Simulation summary

Crystal & Space group & Functional & Remark & Formation enthalpy [eV atom⁻¹] \\
\hline
MoTa5N6 & P-6 & DFT (r2SCAN) & - & -1.15 \\
TlLa2NaSeS3 & Pm & DFT-PBEsol & - & -1.63 \\
Hf6MnZn5 & Immm & SevenNet-l3i5 (machine-learned potential) & - & -0.18 \\
HfPd6Ge4 & P-6m2 & AM05 & doubtful: it includes the strain energy of another functional's geometry & -0.58 \\
Ga4B2N4AsP & Cm & SevenNet-0 (machine-learned potential) & - & -0.26 \\
SrCa5S6 & C2/m & DFT (r2SCAN) & - & -2.47 \\
NiRu3Zr2Ge3 & Amm2 & LAK & doubtful: it includes the strain energy of another functional's geometry & -0.52 \\
Ga4N3P & Pm & DFT (r2SCAN) & - & -0.43 \\
Ba5Se4Te & Immm & DFT (r2SCAN) & - & -2.32 \\
Zn6Mg6Ca & P6/mmm & DFT-PBEsol & - & -0.13 \\
In3Al2ScN6 & P31m & MS2 & - & -0.72 \\
Ni9PdMn2 & P4/mmm & DFT (LDA) & doubtful: it includes the strain energy of another functional's geometry & 0.02 \\
In3MgCo & Pm-3m & rVV10 & - & 0.13 \\
Mg4IrRh3 & R-3m & DFT (r2SCAN) & - & -0.42 \\
CoLa2Si & R3m & DFT-PBEsol & - & -0.48 \\
AgCaF4 & I41/a & OFR2 & doubtful: it includes the strain energy of another functional's geometry & -2.45 \\
CdHgSSe & P3m1 & PET-OMat-S (machine-learned potential) & - & -0.40 \\
Pb6Mg2Te5SSe2 & P1 & DFT-PBEsol & - & -0.54 \\
PtPdGe & I-4m2 & hybrid DFT (HSE06) & doubtful: it includes the strain energy of another functional's geometry & -0.59 \\
AlPtW3Nb3 & R3 & vdW-DF & doubtful: it includes the strain energy of another functional's geometry & -0.11 \\
PdFeLa2O6 & R-3 & r²SCAN+rVV10 & not the ground state; doubtful: it includes the strain energy of another functional's geometry & -2.51 \\
Ag2CdSiSe2Te2 & Fmm2 & SevenNet-0 (machine-learned potential) & - & -0.28 \\
Ga4NiRh2La & R-3m & r²SCAN+rVV10 & doubtful: it includes the strain energy of another functional's geometry & -0.68 \\
Cs3Cl2Br & P-3m1 & PBEsol+D3(BJ) & - & -2.31 \\